{"compound": "interstitial O in amorphous In-Zn oxide (In:Zn = 5:1)", "system": "at a site where it rests at charge 0 as a peroxide ion, with O bonded to In at 2.16 Å, In at 2.24 Å, and O bonded to In at 2.16 Å, In at 2.28 Å", "method": "HISS", "remark": "a learned potential made the glass; not checked against measurements, and a related check on crystals missed; a single hole may be bound too weakly; one site in one model; includes a lasting rearrangement of the glass", "effective correlation energy U [eV]": -1.06}
{"compound": "interstitial O at the asymmetric 35.4° grain boundary (1 -4 1)/(-11 -4 5) (Σ27) in bcc W", "system": "site ranked 1 of 88 from the most stable by a learned potential, 0.78 solute atoms per nm²", "method": "DFT (PBEsol)", "remark": "not checked against measurements", "segregation energy from its most stable site in bulk W (negative if bound) [eV]": -3.07}